Simulation summary

[DFT (LDA)] Heusler Co2MnGa (space group Fm-3m), +4.5% uniaxial strain along [111]: near-Fermi-level density of states (DOS, window half-width ≈ 0.2 eV) = 0.547 states/eV per atom, average Fermi velocity = 1.825 10⁵ m/s, spin polarization near EF = 83.08 %, highest spin magnetic moment among all atomic sites = 2.540 μ_B, ΔE vs. the undeformed cell = 23.51 meV per atom, longitudinal stress in uniaxial tension (+) or compression (−) = 14.76 GPa [experiment: unstrained Co2MnGa (L21, Fm-3m): ordered moment = 3 μB (for Mn)]
[WC] Zr5Ni3 (space group P4/mmm), on the lattice of Ti5Ni3: near-Fermi-level density of states (DOS, window half-width ≈ 0.2 eV) = 0.827 states/eV per atom